Formula; Space group; System; Method; Remark; Result
Ni6AuAg3In2; P3m1; neutral vacancy on the Ni sublattice (next to 2 Ag, 1 Au, 3 In and 4 Ni), 36-atom supercell, elemental reference states; HSE06; doubtful: it includes the strain energy of another functional's geometry; ΔE_f 0.43 eV
Zn4SSe2Te; Amm2; -; vdW-DF3-opt1; -; direction-averaged hole mass m_h (harmonic mean) 0.187 m₀
MgYScAl; F-43m; neutral vacancy on the Mg sublattice, 32-atom supercell, elemental reference states; r²SCAN; -; ΔE_f 0.81 eV
Sc4Ge3; I-43d; -; PBEsol; doubtful: the average over energy may be far from the value at the Fermi level itself, and can even change the other way; electronic density of states near the Fermi level (within about 0.4 eV) 0.517 states/eV per atom
Nb4AsP3; Pm; Se substituting for As (site 2 of 2), 1 in 4; HSE06; doubtful: the cell isn't fully relaxed; calculated energy separation between the highest filled and lowest empty states 0.000 eV
NiO2F; C2221; -; MS-PBEl; doubtful: it includes the strain energy of another functional's geometry; formation energy per atom -0.59 eV atom⁻¹
Pt4In; Imma; (001) surface, 20.8 Å thick film; r²SCAN; -; calculated band gap 0.00 eV
NaNiO2; P21/c; (010) surface, 13.5 Å film; r2SCAN+rVV10; -; maximum local spin moment 1.470 Bohr magnetons
MgPt9Al2; P4/mmm; neutral Mg-on-Pt antisite (site 2 of 4), 48-atom cell; PBEsol; -; electronic density of states near the Fermi level (within about 0.4 eV) 0.591 states/eV per atom
Mg3Gd; Fm-3m; -; HSE06; not the ground state; "electronic density of states near the Fermi level (within about 0.4 eV) 0.355 states/eV per atom; near-E_F spin polarization 10.44 %; maximum local spin moment 7.007 Bohr magnetons"
Ga6AlAsSb6; R3m; -; HSE06; -; electronic density of states near the Fermi level (within about 0.4 eV) 0.029 states/eV per atom
La6IrO12; R-3; neutral vacancy on the La sublattice, 38-atom simulation cell; r²SCAN; -; "M_tot per cell 3 Bohr magnetons; maximum local spin moment 0.817 Bohr magnetons"
Mg2Cd2S3Te; R3m; (11-20) surface, 4.2 Å film; r2SCAN+rVV10; -; VBM depth below vacuum 6.22 eV
BaMgS2; Pmmn; (100) surface, 12.5 Å thick film; WC; -; EA 2.15 eV
Hf5Ru4Ni; P4/mmm; (110) surface, 9.0 Å thick film; LDA; -; electronic density of states near the Fermi level (within about 0.2 eV) 0.741 states/eV per atom
CdHgZn2S4; Cm; -; vdW-DF; -; calculated band gap 1.06 eV